DFT results

mBEEF predicts that a (0001) slab of Zr₄Mg₃ (P6₃/m, #176) (7.5 Å film) has a vacuum work function of 3.97 eV.

r2SCAN predicts that Pd₄SeS₇ (R3, #146) (remark: doubtful: the cell and its end members may not have kept one structure) has a ΔE_mix vs. Pa3̄ PdSe₂ and Pa3̄ PdS₂ of 9.381 meV/atom.

r2SCAN predicts that a (001) slab of TiZrGe (I4/mmm, #139) (7.4 Å film) has a mean nearest-neighbour (NN) spacing of 2.728 Å, a slab thickness d between the centres of the outermost atoms of 4.993 Å and a shortest interatomic contact of 2.695 Å.

optPBE-vdW predicts that neutral Pd on the Sb site (Pd(Sb)) (5-fold site) in BiPd₄La₂Sb₃ (P4̄m2, #115) (30-atom cell, from the pure elements) (remark: doubtful: it includes the strain energy of another functional's geometry) has a defect formation enthalpy ΔH_f of 1.65 eV.

PBEsol predicts that a (001) film of SrPtIn (about 14 Å thick (on the ordered crystal's own axes), with Au for the outermost Pt) has a mean nearest-neighbour (NN) spacing of 2.792 Å, a z_max − z_min of the atomic positions of 12.90 Å and a distance from a substituted site to the nearest host atom in the film of 2.669 Å.

TM gives a (100) slab of TiHf₂N₃ (P2₁/m, #11) (10.8 Å film) a DOS within ~0.2 eV of E_F of 0.408 states/eV per atom.

HSE12s gives a (100) slab of W₅Ta (C2/m, #12) (14.3 Å film) a calculated E_g of 0.00 eV.

r²SCAN+rVV10 predicts that a Ru substitutional on Ni (Ru(Ni)) in rhombohedral NiLaO₃ (12.5% Ru) has a spin polarization around the Fermi energy of 35.50 %, a net magnetic moment of the simulation cell (spin only) of 12 μ_B and a maximum local spin moment of 1.763 μ_B.

PBEsol predicts that Co₉Ir₁₅Ru₁₁Cu (P31m, #157) has a DOS within ~0.4 eV of E_F of 1.086 states/eV per atom, a spin polarization around the Fermi energy of -0.97 % and a maximum local spin moment of 1.423 μ_B.

r2SCAN gives a neutral As vacancy (4-fold site) in Sr2Pd4PAs3 (P-4m2) (40-atom cell) a mean outward relaxation of the nearest neighbours around the defect of -0.136 Å and a maximum host-atom displacement of 0.137 Å.

PBEsol predicts that Ta4Pt5 (I4/mmm) has an E_f of -0.52 eV per atom.

rev-vdW-DF2 predicts that N substituting for S (site 6 of 7) in Ta3WS7Se (Cm) (1 in 21) (remark: doubtful: it includes the strain energy of another functional's geometry) has an energy of substitution of 1.37 eV.